Computed values

Calculations on Sc substituting for Ba (12-fold site) in Ba2Nb2O7 [P21] (1 in 8) with HSE06 hybrid DFT (remark: doubtful) yield a cell spin magnetic moment of 0.000 Bohr magnetons and a largest on-site spin moment of 0.000 Bohr magnetons.

Calculations on Cs2 Se1 Sn1 Te3 Zn1 [Cm] with WC yield a calculated Eg of 1.03 eV.

Calculations on the (11-20) surface of Ca4S3 [R-3m] (9.9 Å film) with DFT-LDA yield an E_surf of 1.09 J m-2.

Calculations on Al6 La2 Pd5 Pt3 [Pm] with SevenNet-0 (machine-learned potential) yield a formation energy per atom of -0.95 eV/atom.